First-principles data

A two-dimensional (2D) nanosheet of Sn3ZrS8 in C2/m, #12 (layer count 1) was studied in rev-vdW-DF2, where its ionisation energy equals 6.76 eV. Within PBE, a neutral Al vacancy in LaYAl2O6 in R32 (40-atom cell, from the pure elements) is found to have a formation energy of 11.60 eV. Within PBE+D3(BJ), a two-dimensional (2D) nanosheet of HfSeTe in P3m1, #156 (3-layer) is found to have an energy of cleavage of 0.48 J/m². Within LDA, a neutral Mo vacancy (site 1 of 2) in MoSi2C3 in P3m1 (48-atom cell, from the pure elements) (remark: doubtful: it includes the strain energy of another functional's geometry) is found to have a formation energy of 3.40 eV.